With EAM (force field), we obtain for NiAgCu$_{2}$ in P2$_{1}$/m (-3% biaxial strain in the (010) plane, other dimensions held) a ΔE vs. the undeformed cell of 21.37 meV atom⁻¹ and a mean in-plane normal stress in the tension-positive convention of -9.120 GPa. With GFN1-xTB (tight binding), we obtain for In$_{4}$P$_{2}$AsSb in R3m (+0.8% biaxial strain in the (0001) plane) a ΔE vs. the undeformed cell of 1.030 meV atom⁻¹ and a mean in-plane normal stress in the tension-positive convention of 0.719 GPa. With SevenNet-0 (machine-learned potential), we obtain for NaLaZr$_{2}$O$_{6}$ in Imm2 (+3.6% biaxial strain in the (001) plane, other dimensions held) a ΔE vs. the undeformed cell of 32.01 meV atom⁻¹ and a mean in-plane normal stress in the tension-positive convention of 9.561 GPa. Calculations on Co$_{4}$GeSi$_{3}$ in R3 (-2.25% biaxial strain in the (0001) plane, other dimensions held) with GGA-PBE yield a ΔE vs. the undeformed cell of 18.98 meV atom⁻¹ and a mean in-plane normal stress in the tension-positive convention of -12.30 GPa. With CHGNet 0.3.0 (machine-learned potential), we obtain for NaCl-type SrTe (+2% uniaxial strain along [111]) a ΔE vs. the undeformed cell of 0.503 meV atom⁻¹ and a longitudinal stress in uniaxial tension (+) or compression (−) of 0.219 GPa. With PBE+D3(BJ), we obtain for WMoSe$_{4}$ in Pmma (+3% biaxial strain in the (100) plane, other dimensions held) a ΔE vs. the undeformed cell of 23.67 meV atom⁻¹ and a mean in-plane normal stress in the tension-positive convention of 6.134 GPa. Calculations on Sb$_{2}$Se$_{2}$Te in R$\bar{3}$m (+2% biaxial strain in the (0001) plane) with PBE+D3(BJ) yield a ΔE vs. the undeformed cell of 5.390 meV atom⁻¹ and a mean in-plane normal stress in the tension-positive convention of 1.532 GPa. Calculations on ScInGaAlO$_{6}$ in R3 (+3% biaxial strain in the (0001) plane) with GGA-PBE yield a ΔE vs. the undeformed cell of 22.76 meV atom⁻¹ and a mean in-plane normal stress in the tension-positive convention of 11.14 GPa. Calculations on rock-salt TiN in Fm-3m (+1.5% uniaxial strain along [111], other dimensions held) with GFN1-xTB (tight binding) yield a ΔE vs. the undeformed cell of 3.069 meV atom⁻¹ and a longitudinal stress in uniaxial tension (+) or compression (−) of 5.334 GPa. Calculations on CdMgSTe in R3m (+3% biaxial strain in the (10-10) plane, other dimensions held) with PET-MAD-S 1.6 (machine-learned potential) yield a ΔE vs. the undeformed cell of 16.17 meV atom⁻¹ and a mean in-plane normal stress in the tension-positive convention of 2.807 GPa. Calculations on SnSiO$_{4}$ in Pmn2$_{1}$ (+0.75% biaxial strain in the (100) plane) with GGA-PBEsol yield a ΔE vs. the undeformed cell of 1.155 meV atom⁻¹ and a mean in-plane normal stress in the tension-positive convention of 2.945 GPa. Calculations on CuTlSe$_{2}$ in I$\bar{4}$2d (+1.5% biaxial strain in the (001) plane, other dimensions held) with MACE-MPA-0 (machine-learned potential) yield a ΔE vs. the undeformed cell of 3.348 meV atom⁻¹ and a mean in-plane normal stress in the tension-positive convention of 1.301 GPa. Calculations on GeSi5N8 in I-4 (+2.25% biaxial strain in the (100) plane) with GGA-PBE yield a ΔE vs. the undeformed cell of 10.90 meV atom⁻¹ and a mean in-plane normal stress in the tension-positive convention of 7.862 GPa. With EAM (force field), we obtain for TaNiAl2 in I-4m2 (-4.5% uniaxial strain along [001]) (remark: doubtful: it relaxed to a cell whose proportions differ from the given one's by over 8%) a ΔE vs. the undeformed cell of 3.037 meV atom⁻¹ and a longitudinal stress in uniaxial tension (+) or compression (−) of -1.401 GPa. With GGA-PBE, we obtain for Mg3Al4 in C2/m (-1% biaxial strain in the (001) plane) (remark: doubtful: it includes the strain energy of another functional's geometry) a ΔE vs. the undeformed cell of 6.900 meV atom⁻¹. With GGA-PBEsol, we obtain for Mg3InGaO6 in R3m (-4.5% uniaxial strain along [0001]) a ΔE vs. the undeformed cell of 13.13 meV atom⁻¹ and a longitudinal stress in uniaxial tension (+) or compression (−) of -7.610 GPa. With Stillinger-Weber (force field), we obtain for a free-standing 2D crystal of WMoTe$_{4}$ (+1.6% biaxial strain in its plane) a ΔE vs. the undeformed cell of 5.973 meV atom⁻¹ and a mean in-plane stress (σ$_{xx}$ + σ$_{yy}$)/2 (negative in compression) of 1.573 N/m. Calculations on Ba$_{2}$TiSnO$_{6}$ in P4/mmm (-0.75% biaxial strain in the (110) plane) with rigid-ion Morse (force field) yield a ΔE vs. the undeformed cell of 1.570 meV atom⁻¹ and a mean in-plane normal stress in the tension-positive convention of -2.525 GPa. With LDA, we obtain for PdNiGe2 in P21/m (+3% biaxial strain in the (001) plane, other dimensions held) (remark: doubtful) a ΔE vs. the undeformed cell of 26.18 meV atom⁻¹. With MACE-MPA-0 (machine-learned potential), we obtain for RuNiGeSi in Pm (-3% biaxial strain in the (001) plane, other dimensions held) a ΔE vs. the undeformed cell of 30.56 meV atom⁻¹ and a mean in-plane normal stress in the tension-positive convention of -12.91 GPa. Calculations on Ba$_{3}$ZrTi$_{2}$O$_{9}$ in P4mm (+1% biaxial strain in the (001) plane) with rigid-ion Morse (force field) (remark: doubtful) yield a ΔE vs. the undeformed cell of 2.417 meV atom⁻¹ and a mean in-plane normal stress in the tension-positive convention of 2.801 GPa. With PET-OMAD-S+D3(BJ) (machine-learned potential), we obtain for HfSnS$_{4}$ in P$\bar{3}$m1 (+1.6% uniaxial strain along [11-20], other dimensions held) a ΔE vs. the undeformed cell of 2.236 meV atom⁻¹ and a longitudinal stress in uniaxial tension (+) or compression (−) of 2.124 GPa. With GGA-PBEsol, we obtain for SnO$_{2}$ in C2 (+2% biaxial strain in the (001) plane) a ΔE vs. the undeformed cell of 1.642 meV atom⁻¹ and a mean in-plane normal stress in the tension-positive convention of 0.609 GPa. With SevenNet-0+D3(BJ) (machine-learned potential), we obtain for Bi$_{4}$O$_{4}$Cl$_{3}$Br in Amm2 (-1.5% biaxial strain in the (001) plane) a ΔE vs. the undeformed cell of 3.499 meV atom⁻¹ and a mean in-plane normal stress in the tension-positive convention of -1.970 GPa.